First-principles data

## wurtzite GaN co-doped with Mg (12.5% of cation sites) and W (4.17% of cation sites), fully relaxed, one Ga40Mg6W2N48 SQS, uniform switching through the layered hexagonal (P6_3/mmc) structure
DFT-PBEsol results
remark: the same calculation in r2SCAN+rVV10 missed its lab check; real films switch at far lower fields
theoretical intrinsic coercivity from the steepest slope of the polarization-reversal path, forward: 28.9 MV/cm
intrinsic coercive field from max. dE/dP along the path, backward switching: 29.3 MV/cm

## polar orthorhombic (Pca21) Hf0.75Zr0.25O2 with Sc on 6.25% of the cation sites and compensating vacancies on 1.56% of the O sites, stress-free, one quasi-random Hf23Zr7Sc2O63 cell, uniform polarization reversal with oxygen crossing the cation planes, through Pbcm
DFT (LDA) results
remark: the same calculation in r2SCAN+rVV10 missed its lab check; real films switch at far lower fields
theoretical intrinsic coercivity from the steepest slope of the polarization-reversal path, forward: 18.7 MV/cm
intrinsic coercive field from max. dE/dP along the path, backward switching: 18.3 MV/cm

## polar orthorhombic (Pca21) HfO2 with Y on 6.25% of the cation sites and compensating vacancies on 1.56% of the O sites, uniform switching through the tetragonal structure, (111) film, ε_biax = +3%, one quasirandom Hf30Y2O63 cell
DFT-r2SCAN results
remark: the same calculation in r2SCAN+rVV10 missed its lab check; the tetragonal structure is no minimum here, so the path may pass by others; real films switch at far lower fields
theoretical intrinsic coercivity from the steepest slope of the polarization-reversal path, forward: 13.2 MV/cm
intrinsic coercive field from max. dE/dP along the path, backward switching: 4.1 MV/cm

## polar orthorhombic (Pca21) Hf0.5Zr0.5O2 with Mg on 6.25% of the cation sites and compensating vacancies on 3.12% of the O sites, (001) film, 0% biaxial strain, Hf15Zr15Mg2O62 SQS cell, homogeneous polarization switching via Pbcm with O crossing the cation planes
DFT-r2SCAN results
remark: the same calculation in r2SCAN+rVV10 missed its lab check; real films switch at far lower fields
theoretical intrinsic coercivity from the steepest slope of the polarization-reversal path, forward: 21.4 MV/cm
intrinsic coercive field from max. dE/dP along the path, backward switching: 14.8 MV/cm

## polar orthorhombic (Pca21) HfO2 with Gd on 6.25% of the cation sites and compensating vacancies on 1.56% of the O sites, (001) film, -2% biaxial strain, Hf30Gd2O63 SQS cell, homogeneous polarization switching via Pbcm with O crossing the cation planes
DFT-PBEsol results
remark: the same calculation in r2SCAN+rVV10 missed its lab check; real films switch at far lower fields
theoretical intrinsic coercivity from the steepest slope of the polarization-reversal path, forward: 21.3 MV/cm
intrinsic coercive field from max. dE/dP along the path, backward switching: 20.8 MV/cm

## cation-codoped polar orthorhombic HfO2 containing La (6.25% of cation sites) and Nb (6.25% of cation sites), (001)-oriented film at +2% epitaxial strain, biaxial, one Hf28La2Nb2O64 special quasirandom structure, uniform switching in which polar layers become spacers and vice versa
DFT-PBEsol results
remark: the same calculation in r2SCAN+rVV10 missed its lab check; real films switch at far lower fields
theoretical intrinsic coercivity from the steepest slope of the polarization-reversal path, forward: 23.8 MV/cm
intrinsic coercive field from max. dE/dP along the path, backward switching: 24.9 MV/cm

## polar orthorhombic (Pca21) Hf0.5Zr0.5O2 with Ba on 3.12% of the cation sites and compensating vacancies on 1.56% of the O sites, (111) film at -2% biaxial strain, one quasi-random Zr16Hf15BaO63 cell, uniform polarization reversal with oxygen crossing the cation planes, through Pbcm
DFT (LDA) results
remark: the same calculation in r2SCAN+rVV10 missed its lab check; real films switch at far lower fields
theoretical intrinsic coercivity from the steepest slope of the polarization-reversal path, forward: 17.1 MV/cm
intrinsic coercive field from max. dE/dP along the path, backward switching: 20.2 MV/cm

## polar o-HfO2 (Pca21) with 12.5% La on the cation sublattice, 3.12% compensating vacancies on the O sublattice and sequential dopant filling of neighboring cation planes normal to the a axis, Hf28La4O62 cell at zero stress, coherent polarization reversal in which polar layers become spacers and vice versa
DFT (LDA) results
remark: the same calculation in r2SCAN+rVV10 missed its lab check; real films switch at far lower fields
theoretical intrinsic coercivity from the steepest slope of the polarization-reversal path, forward: 10.0 MV/cm
intrinsic coercive field from max. dE/dP along the path, backward switching: 8.0 MV/cm

## polar orthorhombic (Pca21) ZrO2 with Pr on 6.25% of the cation sites and compensating vacancies on 1.56% of the O sites, σ = 0, Zr30Pr2O63 SQS (one configuration), homogeneous P reversal through P4_2/nmc
DFT-r2SCAN results
remark: the same calculation in r2SCAN+rVV10 missed its lab check; real films switch at far lower fields
theoretical intrinsic coercivity from the steepest slope of the polarization-reversal path, forward: 7.0 MV/cm
intrinsic coercive field from max. dE/dP along the path, backward switching: 3.5 MV/cm

## polar orthorhombic (Pca21) Hf0.5Zr0.5O2 with Sc on 12.5% of the cation sites and compensating vacancies on 3.12% of the O sites, (001) film, +2% biaxial strain, Hf14Zr14Sc4O62 SQS cell, homogeneous polarization switching via Pbcm with O crossing the cation planes
DFT (LDA) results
remark: the same calculation in r2SCAN+rVV10 missed its lab check; real films switch at far lower fields
theoretical intrinsic coercivity from the steepest slope of the polarization-reversal path, forward: 18.2 MV/cm
intrinsic coercive field from max. dE/dP along the path, backward switching: 17.7 MV/cm

## wurtzite Al0.67Sc0.33N with C on 2.08% of the anion sites and O on 2.08% of the anion sites, stress-free, one quasi-random Al32Sc16CN46O cell, uniform polarization reversal through the layered hexagonal structure
DFT-r2SCAN results
remark: the same calculation in r2SCAN+rVV10 missed its lab check; real films switch at far lower fields
theoretical intrinsic coercivity from the steepest slope of the polarization-reversal path, forward: 13.6 MV/cm
intrinsic coercive field from max. dE/dP along the path, backward switching: 12.1 MV/cm

## polar orthorhombic (Pca21) ZrO2, (101) film, +2% biaxial strain, homogeneous switching via Pbcm with O crossing the cation planes
DFT-r2SCAN results
remark: the same calculation in r2SCAN+rVV10 missed its lab check; real films switch at far lower fields
theoretical intrinsic coercivity from the steepest slope of the polarization-reversal path, forward: 16.5 MV/cm
intrinsic coercive field from max. dE/dP along the path, backward switching: 16.5 MV/cm

## cation-codoped polar orthorhombic ZrO2 containing Al (6.25% of cation sites) and W (3.12% of cation sites), fully relaxed at zero stress, one Zr29Al2WO64 special quasirandom structure, uniform switching path that exchanges the polar and spacer layers
r²SCAN+rVV10 results
remark: this method missed its lab check; real films switch at far lower fields
theoretical intrinsic coercivity from the steepest slope of the polarization-reversal path, forward: 4.8 MV/cm
intrinsic coercive field from max. dE/dP along the path, backward switching: 4.4 MV/cm

## wurtzite Al0.67Sc0.33N alloyed with Y at 16.7% of the cation sites, ε = +2% (biaxial), (0001) film, Al24Sc16Y8N48 SQS supercell, collective wurtzite-to-wurtzite inversion via the layered-hexagonal geometry
DFT-r2SCAN results
remark: the same calculation in r2SCAN+rVV10 missed its lab check; real films switch at far lower fields
theoretical intrinsic coercivity from the steepest slope of the polarization-reversal path, forward: 12.8 MV/cm
intrinsic coercive field from max. dE/dP along the path, backward switching: 13.1 MV/cm

## polar orthorhombic (Pca21) ZrO2 with Mg on 3.12% of the cation sites and Nb on 6.25% of the cation sites, stress-free, one quasi-random Zr29Nb2MgO64 cell, uniform polarization reversal with the polar and spacer layers swapping roles
r²SCAN+rVV10 results
remark: this method missed its lab check; another path to the same state is lower; real films switch at far lower fields
theoretical intrinsic coercivity from the steepest slope of the polarization-reversal path, forward: 13.3 MV/cm
intrinsic coercive field from max. dE/dP along the path, backward switching: 14.0 MV/cm

## polar orthorhombic (Pca21) HfO2 with Sn on 6.25% of the cation sites, (111) film at -2% biaxial strain, one quasi-random Hf30Sn2O64 cell, uniform polarization reversal through the tetragonal structure
DFT (LDA) results
remark: the same calculation in r2SCAN+rVV10 missed its lab check; real films switch at far lower fields
theoretical intrinsic coercivity from the steepest slope of the polarization-reversal path, forward: 15.9 MV/cm
intrinsic coercive field from max. dE/dP along the path, backward switching: 14.4 MV/cm

## cation-codoped polar orthorhombic HfO2 containing Y (3.12% of cation sites) and V (3.12% of cation sites), fully relaxed, one Hf30YVO64 SQS, uniform shift-across (SA) switching path through Pbcm, O passing through the cation planes
DFT-r2SCAN results
remark: the same calculation in r2SCAN+rVV10 missed its lab check; real films switch at far lower fields
theoretical intrinsic coercivity from the steepest slope of the polarization-reversal path, forward: 17.5 MV/cm
intrinsic coercive field from max. dE/dP along the path, backward switching: 16.7 MV/cm

## wurtzite Al0.75Sc0.25N with Mg on 4.17% of the cation sites and Si on 4.17% of the cation sites, stress-free, one quasi-random Al32Sc12Si2Mg2N48 cell, uniform polarization reversal through the layered hexagonal structure
DFT (LDA) results
remark: the same calculation in r2SCAN+rVV10 missed its lab check; real films switch at far lower fields
theoretical intrinsic coercivity from the steepest slope of the polarization-reversal path, forward: 13.0 MV/cm
intrinsic coercive field from max. dE/dP along the path, backward switching: 12.6 MV/cm

## polar orthorhombic (Pca21) HfO2 with Sc on 12.5% of the cation sites and compensating vacancies on 3.12% of the O sites, uniform switching through the tetragonal structure, (001) film, ε_biax = -2%, one quasirandom Hf28Sc4O62 cell
DFT-r2SCAN results
remark: the same calculation in r2SCAN+rVV10 missed its lab check; the tetragonal structure is distorted; real films switch at far lower fields
theoretical intrinsic coercivity from the steepest slope of the polarization-reversal path, forward: 20.0 MV/cm
intrinsic coercive field from max. dE/dP along the path, backward switching: 11.4 MV/cm

## wurtzite AlN co-doped with Be (8.33% of cation sites) and Ge (8.33% of cation sites), fully relaxed, one Al40Be4Ge4N48 SQS, uniform switching through the layered hexagonal (P6_3/mmc) structure
DFT-PBEsol results
remark: the same calculation in r2SCAN+rVV10 missed its lab check; real films switch at far lower fields
theoretical intrinsic coercivity from the steepest slope of the polarization-reversal path, forward: 26.6 MV/cm
intrinsic coercive field from max. dE/dP along the path, backward switching: 27.2 MV/cm

## wurtzite ZnS alloyed with Mg at 41.7% of the cation sites, fully relaxed, one Zn28Mg20S48 SQS, uniform switching through the layered hexagonal (P6_3/mmc) structure
DFT (LDA) results
remark: the same calculation in r2SCAN+rVV10 missed its lab check; real films switch at far lower fields
theoretical intrinsic coercivity from the steepest slope of the polarization-reversal path, forward: 28.4 MV/cm
intrinsic coercive field from max. dE/dP along the path, backward switching: 28.5 MV/cm

## Sc/F co-substituted polar orthorhombic Hf0.5Zr0.5O2, Sc at 3.12% of the cation sublattice and F at 1.56% of the anion sublattice, fully relaxed, one Zr16Hf15ScO63F SQS, uniform shift-across (SA) switching path through Pbcm, O passing through the cation planes
DFT-PBEsol results
remark: the same calculation in r2SCAN+rVV10 missed its lab check; real films switch at far lower fields
theoretical intrinsic coercivity from the steepest slope of the polarization-reversal path, forward: 15.7 MV/cm
intrinsic coercive field from max. dE/dP along the path, backward switching: 15.6 MV/cm

## polar orthorhombic (Pca21) HfO2 with Sr on 6.25% of the cation sites and compensating vacancies on 3.12% of the O sites, (111) film, 0% biaxial strain, Hf30Sr2O62 SQS cell, homogeneous polarization switching via Pbcm with O crossing the cation planes
DFT (LDA) results
remark: the same calculation in r2SCAN+rVV10 missed its lab check; real films switch at far lower fields
theoretical intrinsic coercivity from the steepest slope of the polarization-reversal path, forward: 20.1 MV/cm
intrinsic coercive field from max. dE/dP along the path, backward switching: 19.0 MV/cm

## polar orthorhombic (Pca21) HfO2 with N on 3.12% of the anion sites and H on 3.12% of the anion sites, stress-free, Hf32O60N2H2 cell, uniform polarization reversal through the tetragonal structure
DFT-PBEsol results
remark: the same calculation in r2SCAN+rVV10 missed its lab check; real films switch at far lower fields
theoretical intrinsic coercivity from the steepest slope of the polarization-reversal path, forward: 18.1 MV/cm
intrinsic coercive field from max. dE/dP along the path, backward switching: 14.8 MV/cm

## polar orthorhombic (Pca21) Hf0.25Zr0.75O2 with Ba on 6.25% of the cation sites and compensating vacancies on 3.12% of the O sites, fully relaxed, one Zr23Hf7Ba2O62 SQS, uniform shift-across (SA) switching path through Pbcm, O passing through the cation planes
DFT (LDA) results
remark: the same calculation in r2SCAN+rVV10 missed its lab check; real films switch at far lower fields
theoretical intrinsic coercivity from the steepest slope of the polarization-reversal path, forward: 16.5 MV/cm
intrinsic coercive field from max. dE/dP along the path, backward switching: 16.4 MV/cm

## wurtzite ZnO co-doped with Na (25% of cation sites) and In (25% of cation sites), fully relaxed, one Zn24Na12In12O48 SQS, uniform switching through the layered hexagonal (P6_3/mmc) structure
DFT-r2SCAN results
remark: the same calculation in r2SCAN+rVV10 missed its lab check; real films switch at far lower fields
theoretical intrinsic coercivity from the steepest slope of the polarization-reversal path, forward: 4.0 MV/cm
intrinsic coercive field from max. dE/dP along the path, backward switching: 5.5 MV/cm

## polar orthorhombic (Pca21) HfO2 with Eu on 12.5% of the cation sites and compensating vacancies on 3.12% of the O sites, fully relaxed, one Hf28Eu4O62 SQS, uniform shift-across (SA) switching path through Pbcm, O passing through the cation planes
DFT (LDA) results
remark: the same calculation in r2SCAN+rVV10 missed its lab check; real films switch at far lower fields
theoretical intrinsic coercivity from the steepest slope of the polarization-reversal path, forward: 22.1 MV/cm
intrinsic coercive field from max. dE/dP along the path, backward switching: 29.4 MV/cm

## wurtzite-type AlN containing Zr at 6.25% of cation sites and charge-balancing cation vacancies at 2.08% of cation sites, ε = -1% (biaxial), (0001) film, Al44Zr3N48 SQS supercell, collective wurtzite-to-wurtzite inversion via the layered-hexagonal geometry
r²SCAN+rVV10 results
remark: this method missed its lab check; real films switch at far lower fields
theoretical intrinsic coercivity from the steepest slope of the polarization-reversal path, forward: 34.5 MV/cm
intrinsic coercive field from max. dE/dP along the path, backward switching: 34.7 MV/cm

## polar orthorhombic (Pca21) Hf0.5Zr0.5O2 with uncompensated vacancies on 3.12% of the O sites, (001) film at -2% biaxial strain, one quasi-random Hf16Zr16O62 cell, uniform polarization reversal through the tetragonal structure
DFT-PBEsol results
remark: the same calculation in r2SCAN+rVV10 missed its lab check; real films switch at far lower fields
theoretical intrinsic coercivity from the steepest slope of the polarization-reversal path, forward: 15.2 MV/cm
intrinsic coercive field from max. dE/dP along the path, backward switching: 14.8 MV/cm

## polar orthorhombic (Pca21) ZrO2 with Y on 6.25% of the cation sites and Nb on 6.25% of the cation sites, (001) film at +2% biaxial strain, one quasi-random Zr28Y2Nb2O64 cell, uniform polarization reversal with oxygen crossing the cation planes, through Pbcm
DFT-r2SCAN results
remark: the same calculation in r2SCAN+rVV10 missed its lab check; real films switch at far lower fields
theoretical intrinsic coercivity from the steepest slope of the polarization-reversal path, forward: 14.6 MV/cm
intrinsic coercive field from max. dE/dP along the path, backward switching: 14.5 MV/cm

## Al/Cl co-substituted polar orthorhombic ZrO2, Al at 3.12% of the cation sublattice and Cl at 1.56% of the anion sublattice, fully relaxed, one Zr31AlO63Cl SQS, uniform shift-across (SA) switching path through Pbcm, O passing through the cation planes
DFT-r2SCAN results
remark: the same calculation in r2SCAN+rVV10 missed its lab check; real films switch at far lower fields
theoretical intrinsic coercivity from the steepest slope of the polarization-reversal path, forward: 14.5 MV/cm
intrinsic coercive field from max. dE/dP along the path, backward switching: 14.4 MV/cm

## polar orthorhombic (Pca21) HfO2 with Ca on 6.25% of the cation sites and compensating vacancies on 3.12% of the O sites, (111) film at -2% biaxial strain, one quasi-random Hf30Ca2O62 cell, uniform polarization reversal with the polar and spacer layers swapping roles
DFT (LDA) results
remark: the same calculation in r2SCAN+rVV10 missed its lab check; real films switch at far lower fields
theoretical intrinsic coercivity from the steepest slope of the polarization-reversal path, forward: 11.1 MV/cm
intrinsic coercive field from max. dE/dP along the path, backward switching: 6.0 MV/cm